With HISS, we obtain for a Ga vacancy near the interface of amorphous SiO2 on amorphous InGaZnO4 (2.6 Å into the amorphous InGaZnO4 from interface 1) (remark: one site in one model; the defect moves or rebonds away from this site; includes a wider rearrangement of the stack; the same calculation in HSE06 missed its lab check) a transition level above valence band of amorphous InGaZnO4 (+2/-1) of 1.47 eV. Calculations on C_O with added H near the a-Al₂O₃/a-InGaZnO₄ interface (at a depth of 0.1 Å in amorphous InGaZnO₄ from interface 2) with TASK (remark: one site in one model; one charge is only metastable; the glass itself may hold the carrier; the defect moves or rebonds away from this site; an unsure charge correction; its depth differs with its charge; the same calculation in HSE06 missed its lab check) yield a transition level above valence band of amorphous InGaZnO4 (+3/+2) of 2.69 eV. With r2SCAN, we obtain for interstitial-type O defect near the boundary of non-crystalline HfO₂ on non-crystalline InGaZnO₄ (in a-InGaZnO₄ 1.1 Å from interface 1, nearest neighbours 1 Hf + 1 O + 1 Zn when q = +2, 2 In + 1 Zn when q = -2) (remark: one site in one model; the glass itself may hold the carrier; includes a wider rearrangement of the stack; the defect moves or rebonds away from this site; not converged with the cell's size; the same calculation in HSE06 missed its lab check) a transition level above valence band of amorphous InGaZnO4 (+2/-1) of 0.41 eV and a transition level above valence band of amorphous InGaZnO4 (-1/-2) of 0.79 eV.